Computed values

Task: estimate the PBEsol result for rhombohedral CsErTe2 (space group R-3m).
Answer: density of states within about 0.2 eV of the Fermi level 2.183 states/eV per atom, mean Fermi velocity 0.465 10⁵ m/s, spin polarisation near the Fermi level -85.96 % and largest spin moment on one atom 2.591 μB

Task: estimate the rev-vdW-DF2 result for monoclinic PdGeS4 (space group P2/m).
Answer: mean distance from the Ge site to its 6 nearest neighbours 2.425 Å